Simulation summary

Formula & Space group & System & Theory & Remark & Result \\
\hline
wurtzite GaN & P63mc & Mn on Ga's site next to a vacancy of Ga, charge +1, spin 2, about C1 symmetry & HSE06 & a state with opposed spins is lower; the ground state is unsure & total gallium spin population 0.06 electrons; total manganese spin population 2.19 electrons; total nitrogen spin population 1.75 electrons \\
beta-Ga2O3 & C2/m & Ti on Ga's site, charge 0, spin 1/2, on the Ga site with 6 O at a mean 2.00 Å, about Cs symmetry & r2SCAN on HSE06 geometries & - & total gallium spin population 0.04 electrons; total oxygen spin population 0.09 electrons; total titanium spin population 0.87 electrons \\
InGaZnO4 & P2/m & Hf on In's site next to Zn on Ga's site, Ga and Zn ordered in rows, charge +1, spin 1/2, on the In site with 6 O at a mean 2.19 Å, about Cs symmetry & HSE06 & - & total gallium spin population -0.01 electrons; total hafnium spin population 0.00 electrons; total indium spin population 0.00 electrons; total oxygen spin population 1.01 electrons; total zinc spin population 0.00 electrons \\
monoclinic zirconium dioxide & - & Ga$_{\mathrm{Zr}}$-Ti$_{\mathrm{Zr}}$ associate, 0 charge state, S = 1/2, symmetry close to C1 & r2SCAN on HSE06 geometries & a lower, rearranged state exists & total gallium spin population 0.00 electrons; total oxygen spin population 1.05 electrons; total titanium spin population -0.04 electrons; total zirconium spin population -0.01 electrons \\
alpha-quartz silica & P3$_{2}$21 & Ga$_{\mathrm{Si}}$-S$_{\mathrm{O}}$ associate, 0 charge state, S = 1/2, symmetry close to C1 & HSE06 & - & total gallium spin population -0.01 electrons; total oxygen spin population 0.16 electrons; total sulfur spin population 0.84 electrons; total silicon spin population 0.01 electrons \\
MgO & Fm-3m & Ga on Mg's site next to Ti on Mg's site, charge -1, spin 1, about C2v symmetry & DD-PBE0 on HSE06 geometries & - & total gallium spin population -0.01 electrons; total magnesium spin population 0.07 electrons; total oxygen spin population 0.23 electrons; total titanium spin population 1.70 electrons \\